Simulation summary

Na3LaSc2Se6 (C2/m, #12) / r²SCAN+SOC / valence split off energy: 0.39 eV / valence spin splitting: 0.00 meV / valence spin splitting coefficient α: 0.00 eV Å / conduction spin splitting: 0.00 meV / conduction spin splitting coefficient α: 0.00 eV Å
CaPuO2I (P21/m) / DFT (r2SCAN) / bulk over shear modulus: 2.53 / longitudinal sound speed: 3.21 km/s / transverse sound speed: 1.63 km/s / mean sound speed: 1.83 km/s / Debye temperature: 191 K / minimum lattice thermal conductivity: 0.44 W/(m K)
Na2CdCl4 (Pbam) / DFT (r2SCAN) / mean Bader basin volume (Na): 9.7 Å³ / mean Bader basin volume (Cd): 15.9 Å³ / mean Bader basin volume (Cl): 31.8 Å³
La5Ni2Sn (I4/mcm, #140) / DFT (r2SCAN) / mean Bader charge (La): 0.99 e / mean Bader charge (Ni): -1.52 e / mean Bader charge (Sn): -1.92 e
NiScF5 (C2/c) / r²SCAN+U shifted to the HSE06 gap / onset of direct absorption at 1 per μm: 6.72 eV / calculated onset above band gap: 0.41 eV / onset of direct absorption at 10 per μm: 7.17 eV / direct absorption at 589 nm: 0.00 per μm / efficiency of an ideal solar cell 0.5 μm thick by direct absorption: 0.0 %
Ti3Pd7 (C2/m, #12) / DFT (r2SCAN) / electrons per atom (filled shells, Ti 3d): 2.7 / band centre from the Fermi level (filled shells, Ti 3d): -2.48 eV / electrons per atom (filled shells, Pd 4d): 9.3 / band centre from the Fermi level (filled shells, Pd 4d): -3.64 eV
InSb2Se4Br (C2/m, #12) / r²SCAN+rVV10 / elastic constant (C11): 46.5 GPa / elastic constant (C12): 26.3 GPa / elastic constant (C13): 19.0 GPa / elastic constant (C22): 82.3 GPa / elastic constant (C23): 18.1 GPa / elastic constant (C33): 43.2 GPa
TaW7 (P4/mmm) / DFT (r2SCAN) / unscreened plasma energy of free electrons: 6.35 eV / plasmonic quality −ε1/ε2 at 633 nm: 0.04 / sunlight absorbed by an opaque piece: 38 % / daylight through a 10 nm film: 20 % / width of hyperbolic range: 0.00 eV / mean interband ε2 from 800 to 2500 nm: 28